DFT results

Crystal  Space group  System  Theory  Result
β-silicon carbide  -  Ni replacing Si (NiSi), 3C polytype, charge 0, spin 1, about Cs symmetry, nucleus: C with 3 Si at 1.86 to 1.89 Å and 1 Ni at 1.95 Å, 1.95 Å from the atom with the most spin  DD-PBE0 on HSE06 geometries  isotropic ¹³C hyperfine coupling a 17.8 MHz; axial ¹³C hyperfine coupling b (A∥ = a + 2b) 7.80 MHz; net spin on the atom (in its Voronoi cell) 0.169 electrons
C  Fd-3m  B on C's site next to O on C's site, charge 0, spin 1/2, about Cs symmetry, nucleus: C with 3 C at 1.48 Å, with the most spin  HSE06  isotropic ¹³C hyperfine coupling a 157 MHz; axial ¹³C hyperfine coupling b (A∥ = a + 2b) 79.4 MHz; net spin on the atom (in its Voronoi cell) 0.678 electrons; net s spin on the atom (in its PAW sphere) 0.036 electrons; net p spin on the atom (in its PAW sphere) 0.434 electrons